According to r²SCAN, Fe3Ni12Ti in P4/mmm, tetragonal has an average atomic basin volume of titanium from Bader analysis of 8.8 Å³, an average atomic basin volume of iron from Bader analysis of 10.1 Å³ and an average atomic basin volume of nickel from Bader analysis of 11.4 Å³.
According to r²SCAN, B2N4Nd3 in Immm, orthorhombic has an average atomic basin volume of neodymium from Bader analysis of 17.3 Å³, an average atomic basin volume of boron from Bader analysis of 5.3 Å³ and an average atomic basin volume of nitrogen from Bader analysis of 14.6 Å³.